Computed values

| crystal | symmetry | method | remark | theoretical least direct gap [eV] |
|---|---|---|---|---|
| Bi₂Po₂S | R3̄m | HSE06 hybrid DFT | - | 0.32 |
| SmAl₃(BO₃)₄ | R32 | HSE06 hybrid DFT | 4f levels left out | 7.32 |
| NaDyTi₂O₆ | P2₁/m | HSE06 hybrid DFT | 4f levels left out | 3.90 |
| NaNO₃ | Cc | HSE06 hybrid DFT | - | 5.52 |